Compound  Space group  Method  Result
Sr2Cu3GaSn4  P-4m2, tetragonal  DFT (r2SCAN)  formation energy from the elements -0.37 eV/atom
RbGeI2Br  Cm, monoclinic  r²SCAN+rVV10 shifted to the HSE06 gap  zero-frequency electronic refractive index 2.62; ion-clamped dielectric constant 6.88; real part of the complex refractive index at 589 nm 3.12; Δn (long-wavelength limit) 0.554; optical anisotropy Δn (589 nm) 0.985; photon energy at which the direct absorption coefficient reaches 1 μm⁻¹ 1.05 eV
CaZnHf2N4  Cmcm  DFT (r2SCAN)  average electron effective mass 0.59 m₀
TiRh5Ga2  I4/mmm, tetragonal  DFT (r2SCAN)  average QTAIM charge of Ti 1.57 e; average QTAIM charge of Rh -0.56 e; average QTAIM charge of Ga 0.62 e